crystal & space group & case & method & remark & result \\
\hline
α-cristobalite SiO₂ (101) with silanol number αOH = 4.9 nm⁻² (single silanols) & - & C atom (bonded to 3 H and Ga; one of 3 alike) of intact adsorbed GaMe3, adsorption density 0.61 nm⁻² & PBEsol ΔSCF on r2SCAN+rVV10 geometries & its lab check passed, but had no case like this & binding energy Eb of the carbon 1s level with respect to the vacuum level of the surface without adsorbates (calibrated to one measured line) 288.88 eV \\
Mo₂C (dimolybdenum carbide) & Pbcn, No. 60 & H trapped at a vacancy of C & r²SCAN & not checked against measurements & log10 of the vacancy-to-host-atom ratio at which half of the hydrogen is trapped at 100 °C -8.8; log10 of the vacancy-to-host-atom ratio at which half of the hydrogen is trapped at 400 °C -5.0; log10 of the vacancy-to-host-atom ratio at which half of the hydrogen is trapped at 800 °C -3.2 \\
isolated Co adatom on a 1T-SnS₂ monolayer & - & allowing chemical reaction with the surface & r2SCAN+rVV10 & this method missed its lab check; it reacts with the surface, and a lower structure may well be missing & adsorption energy relative to the isolated gas-phase atom (positive = exothermic) 3.97 eV \\
amorphous 3:2:1 indium-gallium-zinc oxide & - & Ga atom (bonded to 4 O; 3.31 Å from the defect) at an O vacancy (charge 0; the missing O was bonded to 2 In and 1 Ga; nearest metals In at 1.8 Å, In at 2.3 Å, Ga at 2.6 Å, Ga at 3.0 Å and Ga at 3.3 Å) & LAK on r2SCAN geometries & such values missed their lab check; a learned potential made the glass; it may ionize in a larger cell & ⁷¹Ga quadrupolar coupling constant C_Q 24.2 MHz \\